C4NbTa2Ti [#10], +1.6% uniaxial strain along [010] by DFT (PBE) -> density of states within about 0.2 eV of the Fermi level 0.334 states/eV per atom, energy relative to the unstrained cell 4.377 meV/atom, uniaxial stress, positive in tension 7.742 GPa
Ca2HgMgPd [#44] by DFT (PBEsol) -> density of states within about 0.2 eV of the Fermi level 0.568 states/eV per atom